Calculated properties

According to r2SCAN+U+rVV10, Ta2VF12 (P-1) has a net magnetic moment of 0.2 μB per atom.
According to DFT (r2SCAN), recoil-free γ-ray resonance absorption by neptunium-237 in Li$_3$Mn$_2$NpSe$_6$ (C2/m) has an isomer shift against NpAl2 (Np) of -1 mm/s.